Calculated properties

At the HSE06 level, the (110) orthorhombic YbCeSe₃ surface (Cmcm) (t_film = 3.8 Å) shows a calculated smallest valence-to-conduction band gap at the same k-point of 0.820 eV.
At the HSE12s level, the (010) orthorhombic ordered Ga₀.₅Al₀.₅As₀.₅Sb₀.₅ surface (Pmc2₁) (t_film = 14.4 Å) shows a calculated smallest valence-to-conduction band gap at the same k-point of 0.946 eV.
According to r2SCAN, the (11-20) rhombohedral ordered Mg₀.₂Cd₀.₄Zn₀.₄Se surface (R3m) (t_film = 6.2 Å) has a calculated smallest valence-to-conduction band gap at the same k-point of 2.241 eV.
According to SCAN, K2MgGeSe4 (I-42m) has a calculated smallest valence-to-conduction band gap at the same k-point of 2.421 eV.
At the HLE16 level, the (100) surface of FrGaSSe (P-1) (5.5 Å film) shows a calculated smallest valence-to-conduction band gap at the same k-point of 3.366 eV.
At the HSE06 level, the (11-20) hexagonal ordered Ba₀.₅Ca₀.₅S surface (P6₃/mmc) (t_film = 4.2 Å) shows a calculated smallest valence-to-conduction band gap at the same k-point of 3.174 eV.
At the r2SCAN level, a sheet of TiS2I2 (P-1) (2 layers) shows a calculated smallest valence-to-conduction band gap at the same k-point of 1.085 eV.
At the HSE12 level, the (100) surface of HgZn2Te3 (I-4m2) (6.6 Å film) shows a calculated smallest valence-to-conduction band gap at the same k-point of 2.243 eV.
At the SG4 level, the (11-20) hexagonal Ba₂AuCuAs₂ surface (P-6m2) (t_film = 8.8 Å) shows a calculated smallest valence-to-conduction band gap at the same k-point of 0.572 eV.
At the HSE06 level, the (100) surface of CsKPdH4 (I-4m2) (15.2 Å film) shows a calculated smallest valence-to-conduction band gap at the same k-point of 3.760 eV.
At the r2SCAN level, the (001) surface of NaCdAs (Pnma) (16.0 Å film) shows a calculated smallest valence-to-conduction band gap at the same k-point of 0.224 eV.
At the vdW-DF-cx level, the (010) orthorhombic BaHOCl surface (Pnma) (t_film = 11.9 Å) shows a calculated smallest valence-to-conduction band gap at the same k-point of 5.139 eV.